We ran PBE on SnGe in F$\bar{4}$3m (at a pressure of 6 GPa) and found that its cell volume per atom is 27.0 Å^3/atom. When Sc2PCl3 in P4/mmm is calculated with MACE-MPA-0 (machine-learned potential), the ΔH$_f$ is -1.69 eV atom⁻¹. We ran PET-MAD-S 1.6 (machine-learned potential) on GaZn$_4$MgOs$_2$ in R$\bar{3}$m and found that its ΔH$_f$ is 0.20 eV atom⁻¹. We ran r2SCAN+rVV10 on AlGaSb$_2$ in Cm (+1% (001) biaxial strain) and found that its density of states within about 0.2 eV of the Fermi energy is 0.380 states/eV per atom.